Computed values

Calculations on an O atom (neighbours In at 2.09 Å (which has 5 O), In at 2.11 Å (6 O), In at 2.15 Å (6 O)) in In-Zn-O in the amorphous phase (In:Zn at. ratio 5:1) (pristine structure from quench run 4, 1 eV line broadening, absolute energy scale set by the measured peak of ZnO) with r2SCAN with half a core hole (remark: not checked against measurements; a learned potential made the glass) yield a X-ray absorption cross-section σ at O K-edge peak 1 of 2 of 0.98 Mb and an O K-edge XAS peak cross-section (peak 2 of 2) of 1.01 Mb.

With r2SCAN with half a core hole, we obtain for an O atom (neighbours Ga at 1.89 Å (which has 6 O), In at 2.06 Å (5 O), In at 2.11 Å (5 O)) in amorphous In-Ga oxide (In:Ga = 1:2) (defect-free, quenched sample 3, 1 eV broadening, energy scale calibrated to ZnO's measured peak) (remark: not checked against measurements; a learned potential made the glass) a X-ray absorption cross-section σ at O K-edge peak 1 of 2 of 0.87 Mb and an O K-edge XAS peak cross-section (peak 2 of 2) of 1.12 Mb.